1. Bi₂CsRbSn₂ (space group #8): PET-OMat-S+D3(BJ) (machine-learned potential) E_f -0.27 eV atom⁻¹
2. ordered Hf₀.₅Zr₀.₅S₂ (space group #15): rev-vdW-DF2 (remark: doubtful: it includes the strain energy of another functional's geometry) E_f -1.74 eV atom⁻¹